| crystal | symmetry | case | functional | remark | surface energy [J/m²] |
|---|---|---|---|---|---|
| Zn3NiTi2O9 | P3c1 | (01-12)-oriented surface, treated as non-magnetic | r²SCAN | may be polar | 1.3 |